Calculated properties

Q: What does PBEsol on HSE06 geometries give for Au on a lattice site paired with F at an interstitial site in c-elemental silicon (charge -1, spin 1/2, about Cs symmetry, nucleus: Si with 4 Si at 2.34 to 2.36 Å, 7.75 Å from the atom with the most spin, mean of 2 alike) (remark: a mean over unlike nuclei or directions; sensitive to the k-mesh; the isotropic part lacks core polarization)?
A: The ²⁹Si Fermi contact term is -10.3 MHz and the axial component b of the ²⁹Si hyperfine tensor (A∥ = a + 2b) is -1.78 MHz.